Calculated properties

unmodified aluminum (111), ordered monolayer of the carboxylic acid C12H24O2 (R-COOH → RCOO* + ½ H2, R = undecyl) by rev-vdW-DF2 (remark: this kind of calculation missed its lab check) -> grafting density giving the lowest per-molecule energy (of 3.63, 4.15 and 4.84) 4.15 molecules/nm²
corundum (Al2O3), Ca dopant on an Al site, charge +2, spin 3/2, about C3 symmetry, nucleus: Al with 6 O at 1.85 to 1.97 Å, 1.88 Å from the atom with the most spin, mean of 3 alike by DD-PBE0 on HSE06 geometries (remark: the ground state is unsure; the isotropic part lacks core polarization) -> ²⁷Al Fermi contact coupling A_iso -3.92 MHz, ²⁷Al anisotropic hyperfine constant b (A∥ = a + 2b) 0.26 MHz
cristobalite-like GeSe2 in I-42d, K on Ge's site by HSE06 hybrid DFT (remark: this charge state isn't settled) -> shortest K–Se bond length, q = +3 3.14 angstrom, Δr(K) from the lattice site, q = +3 2.29 angstrom, shortest K–Se bond length, q = +2 3.09 angstrom, Δr(K) from the lattice site, q = +2 2.29 angstrom, shortest K–Se bond length, q = +1 3.09 angstrom, Δr(K) from the lattice site, q = +1 2.57 angstrom
amorphous In-Ga-Zn-O (In:Ga:Zn = 3:2:1), O atom (bonded to 2 In, 1 Ga and 1 Zn; 3.51 Å from the defect) at an O vacancy (charge 0; the missing O was bonded to 1 In, 1 Ga and 1 Zn; nearest metals Zn at 1.5 Å, Ga at 1.7 Å, In at 2.5 Å, In at 3.1 Å and Ga at 3.4 Å) by HSE06 on r2SCAN geometries (remark: such values missed their lab check; a learned potential made the glass) -> ¹⁷O quadrupole coupling C_Q (eQV_zz/h) -2.97 MHz
additional sodium atom in the amorphous Cu50Zr50 matrix, initially placed in the largest voids and relaxed, averaged over sites by PBEsol on r2SCAN geometries (remark: not checked against measurements; a learned potential made the glass) -> E_sol (ref. bulk Na) 2.00 eV, solution energy at the transition state of the lowest-barrier hop (bulk Na reference) 3.09 eV
amorphous In-Ga-Zn-O (In:Ga:Zn = 4:2:3), O atom (neighbours Ga at 1.90 Å (which has 4 O), Zn at 1.96 Å (4 O), In at 2.13 Å (5 O), Zn at 2.14 Å (4 O); 2.1 Å from the defect) at an O vacancy (charge +2; the missing O was bonded to 1 Ga and 2 Zn; nearest metals Zn at 2.0 Å, Ga at 2.1 Å, Zn at 2.3 Å, In at 3.5 Å and Ga at 3.6 Å), broadened by 1 eV, energy scale aligned to the experimental peak of ZnO by r2SCAN with half a core hole (remark: such values missed their lab check; a learned potential made the glass) -> E_onset (O K-edge, σ = 0.25 Mb) 532.28 eV, absorption-weighted mean photon energy ⟨E⟩ at the O K edge from 528 to 548 eV 538.92 eV, energy of the 1st of 3 peaks in the oxygen K-edge X-ray absorption spectrum 534.7 eV, energy position of oxygen K-edge XANES peak 2 of 3 538.5 eV, hν at O K-edge XAS peak 3 of 3 540.6 eV
α-cristobalite SiO2 (101) with silanol number α_OH = 4.9 nm⁻² (single silanols), C atom (in C6H18N3O3Zr; bonded to 3 H and N; one of 5 alike) of the adsorbed product of the step O-Zr(NMe2)3* + O3 → O-Zr(NMe2)2(NMeCH2-OOOH)* (earlier: Zr(NMe2)4 binds at O-H and loses NMe2 as HNMe2), at a coverage of 0.61/nm² by r2SCAN ΔSCF on r2SCAN+rVV10 geometries (remark: not checked against measurements; the product may have lower forms) -> C 1s BE shift relative to the average over 8 C atoms with 3 H and one N neighbor in free Zr(NMe2)4 molecules -0.02 eV, initial-state part of the C 1s shift (relative to C bonded to 3 H and N in gaseous Zr(NMe2)4, a mean over 8 such atoms) 0.53 eV, final-state (screening) part of the C 1s shift relative to C bonded to 3 H and N in gaseous Zr(NMe2)4, a mean over 8 such atoms -0.55 eV
reaction HCOOH* → COOH* + H* on Ru(10-15) precovered with 1.2 DMBD per nm², 1.69 nm² cell, dmbd: 2,3-dimethylbutadiene by r2SCAN+rVV10//rev-vdW-DF2 (remark: not checked against measurements; an adsorbed state may be short-lived) -> energy of reaction with all species adsorbed separately -0.65 eV
hydroxylated monoclinic HfO2(-111), with 2.3 terminal OH and 2.3 bridging OH per nm², N atom (in C8H21HfN2O; bonded to 2 C and Hf) of the adsorbed product of the step O-Hf(NEt2)3* + H2O → O-Hf(NEt2)2(OH)* + HNEt2 (earlier: Hf(NEt2)4 binds at O-H and loses NEt2 as HNEt2), coverage 0.76 per nm² by HSE06 ΔSCF on r2SCAN+rVV10 geometries (remark: not checked against measurements; the product may have lower forms) -> ΔBE N 1s vs. TDEAH(g), N bonded to 2 C and Hf 0.01 eV
gaseous MeCN, name: acetonitrile by G0W0@ωB97X-D3(BJ)//ωB97X-D3(BJ) (remark: not checked against measurements) -> binding energy of occupied level 5 counted down from the HOMO, degenerate levels counted once 25.2 eV, binding energy of occupied level 6 counted down from the HOMO, degenerate levels counted once 28.4 eV
O_i near the SiO2/4H-SiC interface, polar (0001) and (000-1) faces, d = 0.3 Å into 4H-SiC, interface 1, 4H-SiC (0001) (Si face)/SiO2, q = 0: bonded to 1 C + 1 Si, q = -2: bonded to 2 Si by TASK (remark: one site in one model; its rebonding leaves an atom further out short of a bond; the defect moves or rebonds away from this site; its depth differs with its charge; the same calculation in HSE06 missed its lab check) -> spacing of the (q/q−1) and (q+1/q) charge transition levels, U_eff = ε(q/q−1) − ε(q+1/q), at q = -1 -1.74 eV
hexagonal BN, O dopant on a N site adjacent to the B vacancy, at the measured lattice, charge -1, spin 1/2, about C2v symmetry, nucleus: B with 3 N at 1.39 to 1.47 Å, 1.39 Å from the atom with the most spin, mean of 2 alike by DD-PBE0 on HSE06 geometries -> isotropic ¹¹B hyperfine coupling constant -8.65 MHz, ¹¹B anisotropic hyperfine constant b (A∥ = a + 2b) 3.33 MHz, boron-11 quadrupole coupling constant (QCC) 3.62 MHz, net unpaired spin inside the atomic Voronoi polyhedron -0.005 electrons
gas-phase insertion reaction of SiCl2 with SiH(CH3)3 giving CH3Si(CH3)2SiHCl2 by transition-state theory with Eckart tunneling on r2SCAN-D4//ωB97X-D3(BJ) (remark: the same calculation in ωB97M-V missed its lab check on rates; may be far slower at low pressure) -> log10(k_∞/cm³ molecule⁻¹ s⁻¹) at 100 °C -18.6, log10(k_∞/cm³ molecule⁻¹ s⁻¹) at 200 °C -17.8, log10(k_∞/cm³ molecule⁻¹ s⁻¹) at 300 °C -17.2, log10(k_∞/cm³ molecule⁻¹ s⁻¹) at 400 °C -16.7
a Ge dangling bond (backed by three Ge) near the interface of GeO2 on Ge(111), 0.9 Å into the Ge from interface 2, total charge 0, reaction: Ge• + H2 → Ge-H + H by r2SCAN meta-GGA (remark: one path at one site in one model; the released atom ends up bonded, not free; not checked against measurements) -> formation energy of the initial state from the neutral dangling bond and gas-phase H2 0.08 eV, E_TS − E(DB⁰) − E(H2, gas) 1.46 eV, E_FS − E(DB⁰) − E(H2, gas) 0.69 eV
CH3CH2CCHCHCHCH adsorbed on Co/Si-terminated CoSi2(110) by r2SCAN+rVV10//rev-vdW-DF2 (remark: the same calculation in rev-vdW-DF2 missed its lab check) -> energy of formation from CH4(g) and H2(g) 6.59 eV
amorphous In-Ga-Zn-O (In:Ga:Zn = 4:1:1), metal with a share of the trapped electrons at interstitial H (charge -1; with two electrons trapped on metals) by r2SCAN ΔSCF (remark: not checked against measurements; a learned potential made the glass; without the cell's charged background, about 0.2 eV higher per unit of positive charge; some sites may ionize in a larger cell; some sites aren't minima in HSE06; most sites include a lasting rearrangement of the glass; most sites are probably less stable than at charge +1) -> ΔE_B(In 3d) relative to the In average in the defect-free film (mean of 46 sites where the atom is In) -0.27 eV, min. ΔBE(In 3d) (46 In sites, vs. mean In BE of the defect-free film) -0.92 eV, In 3d core-level binding energy shift relative to the In average in the defect-free film (maximum over 46 sites where the atom is In) 0.61 eV, site-averaged In 3d CLS in 3-fold oxygen coordination (13 sites, site BE minus mean In BE in the defect-free film) -0.05 eV, site-averaged In 3d CLS in 4-fold oxygen coordination (23 sites, site BE minus mean In BE in the defect-free film) -0.38 eV, site-averaged In 3d CLS in 5-fold oxygen coordination (9 sites, site BE minus mean In BE in the defect-free film) -0.34 eV
MgAl2O4 spinel in Fd-3m, interstitial Mn by HSE06 hybrid DFT (remark: a lower state may be missing; less sure for a partly filled d or f shell; the host's gap may be too narrow; this method missed its lab check) -> (1+/0) level relative to the valence band maximum 6.56 eV, (1+/0) level's depth below the conduction band minimum 0.63 eV
three-step thermal ALD of Co on the Co(0001) surface with sequential Co2(CO)8, O2 and NH3 exposures, doses: 10 Pa for 2 s then 100 Pa for 10 s then 100 Pa for 10 s, with 5 s purges by a mean-field microkinetic model on optB88-vdW//rev-vdW-DF2 (worse than guessing on published processes) (remark: this model missed its lab check; the model has no sink for the precursor's carbon, so any that stays limits growth) -> T_min of the ALD window (scan range 50–400 °C) 50 °C
diamond cubic Si in Fd-3m, interstitial N, charge -1 by r2SCAN meta-GGA (remark: rough, as an atom is too loosely held to be harmonic; its structure depends on the supercell's size) -> harmonic nitrogen–silicon stretch constant for the 2 closest silicon atoms 30.6 eV/Å², k_stretch(N–Si) for the 3rd–4th nearest Si 0.4 eV/Å²
short-circuited TiN(111)/Pca2_1-ZrO2(001)/TiN(111) heterostructure with each electrode terminated by its Ti plane, 8 cation planes thick, rock-salt TiN strained to fit the film, abrupt single-domain model, polarization counted from cubic fluorite, with 1/2 O added for each outermost cation at its top interface by spin-polarized r2SCAN+rVV10 on geometries relaxed without spin (remark: not checked against measurements) -> E_up − E_down per unit area -0.08 J/m2
hexagonal La2O3, Hf dopant on a La site adjacent to the O vacancy, charge -3, spin 1, on the O site with 4 La at a mean 2.39 Å, about Cs symmetry, nucleus: Hf with 3 O at 2.04 Å, part of the defect, 3.44 Å from the atom with the most spin by r2SCAN on HSE06 geometries (remark: the ground state is unsure) -> net unpaired spin inside the atomic Voronoi polyhedron 0.102 electrons
the aqueous reaction H2O + GeF2(OH)(GeH3) → GeH4 + GeF2(OH)2, undissociated molecules at 1 mol/L in pure water, no explicit solvent by ωB97M-V/C-PCM//B3LYP-D4 (remark: checked against only a few measurements) -> reaction Gibbs energy Δ_rG at 25 °C 3.1 kJ/mol
Mo(110) (clean), band of the antisymmetric W-Cl stretch of Cl bonded to Mo and W (one mode per cell) at the reacting site after the step WCl5 → WCl4* + Cl*, 1.1 nm² supercell by GGA-PBEsol (remark: such values missed their lab check in r2SCAN+rVV10; the product may have lower forms) -> harmonic frequency 311 cm^-1
m-ZrO2, Ga dopant on a Zr site adjacent to F in an interstitial position, charge 0, on the O site with 3 Zr at 2.05 to 2.16 Å, atom: O with 1 Ga at 2.00 Å and 3 Zr at 2.23 to 2.36 Å, 2.0 Å from the defect by PBEsol ΔSCF on r2SCAN geometries (remark: such values missed their lab check) -> ΔE_B(O 1s) relative to the same site in the perfect lattice 0.08 eV, O 1s XPS chemical shift vs. the mean of all oxygen sites in the defect-free crystal 0.30 eV